DFT results

Formula, Case, Functional, Remark, E_vac − E_CBM [eV]
WMoSe4, "nanosheet, in-plane εxx = εyy = +3%", DFT-LDA, -, 4.2
BiAs2SbSe3Te3, nanosheet, rev-vdW-DF2, doubtful, 4.8
SnSiS2Se2, nanosheet, GGA-PBEsol, doubtful, 5.8
WMoS4, "nanosheet, in the unit cell of WMoSe4", GGA-PBEsol, -, 4.7